DFT results

Task: estimate the r²SCAN+rVV10 result for a surface O atom (bonded to 2 H and Hf; donating an H bond to O; 0.3 Å above the adsorbate-free surface's top heavy atom; one of 2 alike) beside intact adsorbed hexafluoroacetylacetone (enol) on hydroxylated monoclinic HfO2(-111), with 2.3 terminal OH, 2.3 bridging OH and 2.3 H2O per nm² (coverage 0.76 per nm²) (remark: at best metastable, as a reacted form is lower; a bond of the surface opens).
Answer: shortest O–H bond length 0.97 Å, longest O-H bond distance 1.00 Å, d_O-Hf 2.33 Å and H···A contact length of the donated hydrogen bond (A = O) 1.82 Å